First-principles data

N (P63/mmc), at 1 GPa
functional: rVV10
remark: doubtful: two programs disagree under rVV10
volume: 17.2 Å³ per atom

scandium tin carbide Sc6Sn2C (Fm-3m, No. 225)
functional: HSE12
density of states within about 0.2 eV of the Fermi level: 0.783 states/eV per atom

Na2Li2Cd2Se3S (C2, No. 5)
functional: GGA-PBEsol
hole mass (harmonic mean over directions): 0.336 m_e

Sn4TiS4Se6 (P3m1, No. 156), +1.5% biaxial strain in the (0001) plane
functional: r2SCAN+D3(BJ)
lowest optical phonon at the zone centre (negative if imaginary): 13.27 cm⁻¹